gaseous nPr, name: propyl radical by CCSD(T)//ωB97X-D3(BJ) (remark: not checked against measurements; the ion is at best metastable) -> vertical electron detachment energy of the anion 0.30 eV
isolated neutral Sr–Ag atom pair, lowest electronic state found, spin-unrestricted by scalar-relativistic r2SCAN -> net number of unpaired electrons at 2.4 Å 1, net number of unpaired electrons at 2.6 Å 1
monoclinic O₂Zr, complex formed by tantalum replacing zirconium and an interstitial hydrogen atom, charge 0, C1 symmetry by PBEsol at r2SCAN's lattice -> hydrogen–tantalum bond distance in the defect center 1.786 angstrom
the reaction HCl* → Cl* + H* on Si-terminated tetragonal MoSi2(112) precovered with 14.5 O per nm², 1.24 nm² cell by harmonic transition-state theory on rev-vdW-DF2 (remark: this method missed its lab check on clean surfaces' barriers; the surface itself rearranges; the layer has a lower arrangement that the search missed; the layer rearranges into a higher form than its reference, and a lower one may exist; may include a further rebuilding of the surface) -> base-10 logarithm of the forward reaction rate constant in s⁻¹ at 200 °C 5.6, base-10 logarithm of the forward reaction rate constant in s⁻¹ at 300 °C 6.6, base-10 logarithm of the forward reaction rate constant in s⁻¹ at 400 °C 7.3
amorphous In-Ga-Zn-O (In:Ga:Zn = 1:4:1), Ga atom (bonded to 5 O at 1.87 to 2.06 Å), defect-free, quenched sample 2 by LAK on r2SCAN geometries (remark: such values missed their lab check; a learned potential made the glass) -> nuclear quadrupole coupling constant C_Q of ⁷¹Ga 11.0 MHz
zinc-blende CSi, antimony replacing silicon, charge +1, no free-carrier scattering, 1e20 defects/cm³ by r2SCAN + T-matrix and Boltzmann transport (remark: this method missed its lab check on dopants that give free carriers; the defect's scattering is probably a little low; may not be converged in the phonon mesh) -> LTC at 300 K with the defect modelled solely by changes in interatomic force constants 416 W/mK
gas-phase dissociation GeH3(NMe2)⁺ → GeH3⁺ + NMe2 by ωB97M-V//ωB97X-D3(BJ) (remark: not checked against measurements) -> energy of dissociation at 0 K 3.16 eV
amorphous Ga2O3, O atom (bonded to 3 Ga; 3.76 Å from the defect) at interstitial H (charge -1; as a hydroxyl; nearest metals Ga at 2.5 Å, Ga at 2.5 Å, Ga at 2.8 Å, Ga at 3.0 Å and Ga at 3.0 Å) by DFT-r2SCAN (remark: such values missed their lab check; a learned potential made the glass; metals trap two of the electrons, and in HSE06 such forms are almost never as stable as charge +1; includes a lasting rearrangement of the glass) -> ¹⁷O C_Q 2.97 MHz, asymmetry ηQ of the quadrupole coupling tensor 0.69
fcc Li, r2SCAN structure by LAK + Boltzmann transport with a constant mean free path (remark: the same calculation in r2SCAN missed its lab check) -> Hall carrier concentration nH at 295 K (from the magnitude of the mean RH) 5.40 ×10²² cm⁻³, carrier Hall mobility normalised to a mean free path of 1 nm at 295 K 1.20 cm2/V·s
Si(100)-(2×1):Cl with one Cl per dimer Si atom, one impact of a neutral 35 eV Ar atom, incident along the normal, on a line that passes 1.91 Å from Si 1.2 Å below the top and 0.14 Å from Si 2.5 Å below the top, slab at 0 K, depths below the host's highest atom, negative above it by r2SCAN molecular dynamics (remark: one trajectory, not a mean) -> Ek(slab) after 548.7 fs 2.16 eV
Pd5Al3 in Pbam, r2SCAN structure, axes c < a < b by LAK + Boltzmann transport with a constant relaxation time (remark: the same calculation in r2SCAN missed its lab check on Hall coefficients for a constant mean free path; a component's sign depends on the scattering that is assumed) -> ordinary RH at 295 K (H ∥ a, low-field limit, negative if electron-like) 0.271 ×10⁻¹⁰ m³/C, low-field Hall coefficient R0 for H ∥ b at T = 295 K -1.67 ×10⁻¹⁰ m³/C, weak-field ordinary Hall constant at 295 K for a c-axis field (positive if hole-like) -3.09 ×10⁻¹⁰ m³/C, ordinary RH at 295 K (low-field limit, directional average, negative if electron-like) -1.50 ×10⁻¹⁰ m³/C
interstitial-type O defect near the boundary of non-crystalline Al₂O₃ on non-crystalline InGa₃Zn₂O₈, 1.6 Å into the amorphous InGa3Zn2O8 from interface 2, bonded to 1 O at charge +2, bonded to 2 Ga + 1 Zn at charge -2 by DFT-r2SCAN (remark: one site in one model; a metastable level in HSE06; the glass itself may hold the carrier; includes a wider rearrangement of the stack; the same calculation in HSE06 missed its lab check) -> Et − Ev (0/-1), a-InGa₃Zn₂O₈ 1.17 eV, Et − Ev (-1/-2), a-InGa₃Zn₂O₈ 0.53 eV